DFT-r2SCAN predicts that monoclinic MnNiSi2 (P21) has a stiffness matrix element C11 of 332 GPa, a stiffness matrix element C12 of 118 GPa, a stiffness matrix element C13 of 109 GPa, a stiffness matrix element C22 of 348 GPa, a stiffness matrix element C23 of 109 GPa and a stiffness matrix element C33 of 316 GPa.
DFT-r2SCAN gives cubic Ni5AuSe8 (F-43m) a stiffness matrix element C11 of 112 GPa, a stiffness matrix element C12 of 71.5 GPa and a stiffness matrix element C44 of 29.6 GPa.
r2SCAN+rVV10 predicts that C28H24N2S2 (P-1) has a stiffness matrix element C44 of 7.8 GPa, a stiffness matrix element C55 of 5.1 GPa, a stiffness matrix element C66 of 5.5 GPa, a stiffness matrix element C14 of 2.5 GPa, a stiffness matrix element C15 of -5.8 GPa and a stiffness matrix element C16 of -2.1 GPa.
DFT-r2SCAN predicts that rhombohedral Sc2Zn15Ga2 (R-3m) has a stiffness matrix element C11 of 161 GPa, a stiffness matrix element C12 of 57.5 GPa, a stiffness matrix element C13 of 55.7 GPa, a stiffness matrix element C33 of 194 GPa, a stiffness matrix element C44 of 65.0 GPa and a stiffness matrix element C14 of 1.2 GPa.